First-principles data

Within DFT-r2SCAN, tetragonal Co1 In1 La2 (P4/mmm) is found to have an E_f of -0.29 eV atom⁻¹.
VFe3Pt4 (Pmma) was studied in DFT-r2SCAN, where its E_f equals -0.42 eV atom⁻¹.
Within r²SCAN+rVV10, monoclinic Cl6 Rb1 Tl5 (C2/m) is found to have an E_f of -1.36 eV atom⁻¹.
Within DFT-r2SCAN, orthorhombic Ag1 Co2 La6 (Immm) is found to have an E_f of -0.08 eV atom⁻¹.
orthorhombic Cs2 Pd1 Se2 (Immm) was studied in r²SCAN+rVV10, where its E_f equals -1.08 eV atom⁻¹.
Within r²SCAN+U, tetragonal Co2 Cu1 O4 (I41/amd) is found to have an E_f of -1.10 eV atom⁻¹.
Within r²SCAN+rVV10, monoclinic Bi1 In4 Te2 (C2/m) is found to have an E_f of -0.16 eV atom⁻¹.
monoclinic ordered Rb0.5Li0.5BiMo2O8 (C2/c) was studied in DFT-r2SCAN, where its E_f equals -2.05 eV atom⁻¹.
tetragonal Al4 La5 Zn1 (P4/mmm) was studied in DFT-r2SCAN, where its E_f equals -0.37 eV atom⁻¹.
Within DFT-r2SCAN, CuAu6Sb (P4/mmm) is found to have an E_f of 0.06 eV atom⁻¹.
Within DFT-r2SCAN, Ni25Ge9 (P-3) is found to have an E_f of -0.21 eV atom⁻¹.
Dy6Co2Ga (Immm) was studied in DFT-r2SCAN, where its E_f equals -0.26 eV atom⁻¹.
monoclinic Bi1 Co1 F5 (C2/c) was studied in r²SCAN+U, where its E_f equals -2.45 eV atom⁻¹.
Within DFT-r2SCAN, orthorhombic As1 O5 V1 Zn1 (Pnma) is found to have an E_f of -1.86 eV atom⁻¹.
Within DFT-r2SCAN, orthorhombic Cu4 Si4 Zr3 (Immm) is found to have an E_f of -0.62 eV atom⁻¹.
orthorhombic Ba1 Ni2 P2 (Fddd) was studied in DFT-r2SCAN, where its E_f equals -0.86 eV atom⁻¹.